Calculated properties

Task: estimate the rev-vdW-DF2 result for the band of the wag of NH2 bonded to two Ir (the lower in wavenumber of 2 such; one mode per cell) at the reacting site after the step N2H4 → NH2* + NH2* (N2H4 dissociates at its N-N bond) on bare Ir(111) surface (cell area 1.0 nm²) (remark: such values missed their lab check in r2SCAN+rVV10; the product may have lower forms).
Answer: harmonic vibrational frequency 789 cm⁻¹

Task: estimate the PBEsol at r²SCAN's lattice result for Al at the Zn position adjacent to a missing Zn atom (Al_Zn–v_Zn) in sphalerite SeZn (charge -1, Cs symmetry, local vibrational mode: the 3rd highest of 3).
Answer: harmonic wavenumber for a supercell of 64 lattice sites with single-k-point sampling 325 cm⁻¹

Task: estimate the DFT (r2SCAN) result for Al at the Ge position adjacent to N at the O position (Al_Ge–N_O) in α-quartz GeO₂ (charge +1, C1 symmetry, local vibrational mode: the 4th highest of 5 found about its light atoms, in a phonon gap) (remark: its lab check passed, but had no case like this).
Answer: harmonic frequency 370 cm⁻¹, harmonic vibrational frequency with the defect's ¹⁴N replaced by ¹⁵N 366 cm⁻¹ and ¹⁸O-labelled mode wavenumber in the harmonic approximation (label replacing one ¹⁶O at 1.34 Å from the N of the defect) 368 cm⁻¹

Task: estimate the r²SCAN+rVV10 result for the band of the antisymmetric deformation of CH3 bonded to Mo and Si (mixed with the umbrella of CH3 bonded to N; the higher in wavenumber of 2 such; 2 modes per cell) at the reacting site after the step SiMe3(NMe2) → SiMe3* + NMe2* on bare Mo(110) surface (cell area 1.1 nm²) (remark: such values missed their lab check in r2SCAN+rVV10; the product may have lower forms).
Answer: intensity-weighted band centre (harmonic) 1456 cm⁻¹ and harmonic frequency with H replaced by D 1068 cm⁻¹